Formula & Symmetry & Theory & Remark & Result \\
\hline
C12H18Br2N2O2 & P-1 & r²SCAN+rVV10 shifted to the HSE06 gap & - & theoretical onset above band gap 0.01 eV; onset of direct absorption at 10 per μm 2.86 eV; direct absorption at 589 nm 0.00 per μm; efficiency of an ideal solar cell 0.5 μm thick by direct absorption 8.2 % \\
Tl₃Ce₂NpSe₆ & #12 & r²SCAN+rVV10 shifted to the HSE06 gap & - & theoretical onset above band gap 0.54 eV; onset of direct absorption at 10 per μm 3.17 eV; direct absorption at 589 nm 0.00 per μm; efficiency of an ideal solar cell 0.5 μm thick by direct absorption 7.3 % \\
NaWBr₆ & #15 & r²SCAN+U+rVV10 shifted to the HSE06 gap & - & theoretical onset above band gap 0.32 eV; onset of direct absorption at 10 per μm 1.72 eV; direct absorption at 589 nm 24 per μm; efficiency of an ideal solar cell 0.5 μm thick by direct absorption 24.9 % \\
DyHoTm₂N₄ & #10 & r²SCAN shifted to the HSE06 gap & 4f levels left out & theoretical onset above band gap 0.38 eV; onset of direct absorption at 10 per μm 1.46 eV; direct absorption at 589 nm 20 per μm; efficiency of an ideal solar cell 0.5 μm thick by direct absorption 20.8 % \\
FeIn₂Te₃Se & #1 & r²SCAN+rVV10 shifted to the HSE06 gap & - & theoretical onset above band gap 0.13 eV; onset of direct absorption at 10 per μm 2.47 eV; direct absorption at 589 nm 4.3 per μm; efficiency of an ideal solar cell 0.5 μm thick by direct absorption 22.8 % \\
Cs₂KUSe₄ & #10 & r²SCAN+rVV10 shifted to the HSE06 gap & - & theoretical onset above band gap 0.28 eV; onset of direct absorption at 10 per μm 2.53 eV; direct absorption at 589 nm 1.8 per μm; efficiency of an ideal solar cell 0.5 μm thick by direct absorption 19.1 % \\
RbNaLiSb & R3m & r²SCAN+rVV10 shifted to the HSE06 gap & - & theoretical onset above band gap 0.09 eV; onset of direct absorption at 10 per μm 2.19 eV; direct absorption at 589 nm 8.9 per μm; efficiency of an ideal solar cell 0.5 μm thick by direct absorption 19.9 % \\
LiBiOS & Pca21 & r²SCAN shifted to the HSE06 gap+SOC & - & theoretical onset above band gap 0.04 eV; onset of direct absorption at 10 per μm 0.94 eV; efficiency of an ideal solar cell 0.5 μm thick by direct absorption 24.9 % \\
TlIn₂PaCl₈ & #10 & r²SCAN+rVV10 shifted to the HSE06 gap & - & theoretical onset above band gap 0.24 eV; onset of direct absorption at 10 per μm 2.23 eV; direct absorption at 589 nm 1.5 per μm; efficiency of an ideal solar cell 0.5 μm thick by direct absorption 18.8 % \\
ordered Cs₁.₅K₀.₅ZnSn & #6 & r²SCAN shifted to the HSE06 gap & - & theoretical onset above band gap 0.03 eV; onset of direct absorption at 10 per μm 1.60 eV; direct absorption at 589 nm 40 per μm; efficiency of an ideal solar cell 0.5 μm thick by direct absorption 27.1 % \\
AgCuF₄ & #140 & r²SCAN shifted to the HSE06 gap & - & theoretical onset above band gap 0.12 eV; onset of direct absorption at 10 per μm 1.35 eV; direct absorption at 589 nm 57 per μm; efficiency of an ideal solar cell 0.5 μm thick by direct absorption 28.8 % \\
Cs₂Li₂HfPo₄ & #21 & r²SCAN+rVV10 shifted to the HSE06 gap & - & theoretical onset above band gap 0.56 eV; onset of direct absorption at 10 per μm 2.95 eV; direct absorption at 589 nm 0.00 per μm; efficiency of an ideal solar cell 0.5 μm thick by direct absorption 9.4 % \\